Simulation summary

Crystal; Symmetry; Theory; Remark; K/μ; Longitudinal wave velocity [km/s]; Transverse wave speed c_T [km/s]; Average sound speed v_avg [km/s]; Debye temperature T_D [K]; κ_min [W m-1 K-1]
hexagonal Sc-Sn-Bi compound Sc10Sn3Bi3; #189; r2SCAN; metallic, and in good metals electrons carry most of the heat; 1.56; 4.65; 2.73; 3.03; 313; 0.68
KCr(PO4)F; Pna21; r²SCAN+U; -; 1.52; 7.15; 4.23; 4.69; 589; 1.5
monoclinic Ba-Pd-Pt compound Ba2PdPt; #11; r2SCAN; metallic, and in good metals electrons carry most of the heat; 2.41; 2.77; 1.43; 1.60; 153; 0.32
Zr4Ni; I4/mmm; r2SCAN; metallic, and in good metals electrons carry most of the heat; 2.68; 4.78; 2.38; 2.67; 292; 0.71
monoclinic MgFeCo2C (magnesium iron cobalt carbide); #12; r2SCAN; metallic, and in good metals electrons carry most of the heat; 1.55; 6.52; 3.84; 4.26; 565; 1.6
Ruddlesden–Popper Sr2FeO3F; -; r²SCAN+U; -; 2.13; 5.94; 3.19; 3.56; 440; 1.2
monoclinic Lu2ZnO4 (lutetium zinc oxide); #12; r2SCAN; -; 2.15; 5.11; 2.73; 3.05; 384; 1.0
perovskite KCuF3; I4/mcm; r2SCAN; -; 2.00; 5.11; 2.80; 3.12; 393; 1.1
LTO La2NiO4; -; r²SCAN+U; -; 2.00; 5.80; 3.18; 3.55; 442; 1.2
tetragonal Mn-Ni-Pt compound MnNi4Pt4; #139; r2SCAN; metallic, and in good metals electrons carry most of the heat; 2.26; 4.78; 2.52; 2.82; 355; 0.98
orthorhombic Sc-Rh-Zn compound Sc3RhZn2; #65; r2SCAN; metallic, and in good metals electrons carry most of the heat; 1.96; 5.38; 2.96; 3.30; 376; 0.92
tetragonal Nb5Si2As; #140; r2SCAN; metallic, and in good metals electrons carry most of the heat; 1.66; 6.90; 3.99; 4.43; 521; 1.3
monoclinic Na2FeIrO6 (sodium iron iridium oxide); #8; r²SCAN+U; -; 2.11; 6.10; 3.29; 3.67; 492; 1.4
monoclinic Co2Si(P2O7)2; #15; r²SCAN+U; -; 1.54; 6.48; 3.82; 4.23; 551; 1.5
YbPtGe; Pnma; r2SCAN; metallic, and in good metals electrons carry most of the heat; 2.51; 3.70; 1.89; 2.12; 236; 0.58
tetragonal Ba2AgTeO6; #87; r2SCAN; -; 2.76; 4.84; 2.39; 2.69; 326; 0.89